Computed values

formula  space group  system  functional  remark  result  measured
NbC  P-6m2  in the NbN lattice  DFT (PBEsol)  -  density of states within about 0.2 eV of the Fermi level 0.707 states/eV per atom  -
LaRu2Ge2  I4/mmm  +1% biaxial strain in the (110) plane  DFT (PBEsol)  -  density of states within about 0.2 eV of the Fermi level 0.474 states/eV per atom; energy relative to the unstrained cell 2.930 meV/atom; mean in-plane stress, positive in tension 2.472 GPa  -
rhombohedral V2O3  -  under uniaxial strain of +3% in the [0001] direction  DFT (r2SCAN)  -  density of states within about 0.2 eV of the Fermi level 0.516 states/eV per atom; spin polarisation near the Fermi level 100 %; largest spin moment on one atom 1.896 μB  unstrained V2O3 (R-3c): ordered moment = 1.2 μB (for V)
NbWSi4  C2/m  (100) biaxial strain, ε = +2.25%  DFT (PBE)  -  density of states within about 0.2 eV of the Fermi level 0.271 states/eV per atom; energy relative to the unstrained cell 17.62 meV/atom; mean in-plane stress, positive in tension 8.682 GPa  -
NbMoS4  P-6m2  -  rVV10  -  density of states within about 0.2 eV of the Fermi level 0.458 states/eV per atom  -
SrPt2As2  P4/nmm  -  RPBE+SOC  doubtful: the k-mesh, or the interpolation on it, may be too coarse  density of states within about 0.2 eV of the Fermi level 0.579 states/eV per atom  -
WGa4  Immm  -  DFT (PBE)  -  density of states within about 0.2 eV of the Fermi level 0.350 states/eV per atom  -
TaNb2N3  I4/mmm  -  DFT (PBE)  -  density of states within about 0.2 eV of the Fermi level 0.436 states/eV per atom  -
MgAgZnSb  F-43m  -  DFT (PBEsol)  -  density of states within about 0.2 eV of the Fermi level 0.338 states/eV per atom; mean Fermi velocity 9.143 10⁵ m/s  -
Pt5RuGe2Si  Pm  -  DFT (r2SCAN)  -  density of states within about 0.2 eV of the Fermi level 0.503 states/eV per atom  -
ReMoS4  -  2D sheet, uniaxially strained in-plane by +0.8%, normal to a shortest lattice vector  DFT (r2SCAN)  -  density of states within about 0.2 eV of the Fermi level 0.465 states/eV per atom  -
face-centered cubic Pt  -  -  RPBE  -  density of states within about 0.2 eV of the Fermi level 1.946 states/eV per atom; mean Fermi velocity 3.967 10⁵ m/s; shear modulus (Hill average) 49.81 GPa; Young's modulus (Hill average) 139.4 GPa; elastic constant C11 286.7 GPa; elastic constant C12 204.2 GPa  shear modulus = 62 GPa, Young's modulus = 168 GPa (isotropic), C11 = 347 GPa (cubic, single crystal, 298 K), C12 = 251 GPa (fcc)
Ta4WC5  R-3m  -  WC  -  density of states within about 0.2 eV of the Fermi level 0.348 states/eV per atom  -
HfSc2Fe  P4/mmm  -  WC  -  density of states within about 0.2 eV of the Fermi level 1.015 states/eV per atom; mean Fermi velocity 2.646 10⁵ m/s  -
Mn6AlSi  Pm-3  -  DFT (r2SCAN)  -  density of states within about 0.2 eV of the Fermi level 1.064 states/eV per atom; spin polarisation near the Fermi level 66.78 %; largest spin moment on one atom 1.571 μB  -
Au3Ag3Sn2  Pmm2  -  MS2  -  density of states within about 0.2 eV of the Fermi level 0.311 states/eV per atom  -
LiO8  C2/m  (001) biaxial strain, ε = +1%  PBE+D3(BJ)  -  density of states within about 0.2 eV of the Fermi level 0.383 states/eV per atom; energy relative to the unstrained cell 0.207 meV/atom; mean in-plane stress, positive in tension 0.843 GPa  -
GaB2N2As  P3m1  at 10 GPa  DFT (PBEsol)  -  density of states within about 0.2 eV of the Fermi level 0.067 states/eV per atom  -
Ge2SbGaTe5  P3m1  (0001) biaxial strain, ε = +1%  rev-vdW-DF2  doubtful  density of states within about 0.2 eV of the Fermi level 0.279 states/eV per atom  -
TiTaSi2  P-6m2  (010)-plane biaxial strain: -3.6%, cell clamped out of plane  DFT (PBE)  -  density of states within about 0.2 eV of the Fermi level 0.461 states/eV per atom; mean Fermi velocity 5.963 10⁵ m/s  -
Sr2FeVO6  P4/mmm  -  DFT (LDA)  -  density of states within about 0.2 eV of the Fermi level 0.268 states/eV per atom; spin polarisation near the Fermi level -31.74 %; largest spin moment on one atom 2.434 μB  -
PtCu3Sn4  P2/m  (010) biaxial strain, ε = -2%  r2SCAN+SOC  doubtful  density of states within about 0.2 eV of the Fermi level 0.321 states/eV per atom  -
V2O5  I4/mmm  -  DFT (PBEsol)  -  density of states within about 0.2 eV of the Fermi level 0.291 states/eV per atom  -
Co5Cu  P-6m2  -3% biaxial strain in the (0001) plane  DFT (PBE)  -  density of states within about 0.2 eV of the Fermi level 0.885 states/eV per atom; spin polarisation near the Fermi level -64.46 %; largest spin moment on one atom 1.591 μB; energy relative to the unstrained cell 29.84 meV/atom; mean in-plane stress, positive in tension -15.44 GPa  -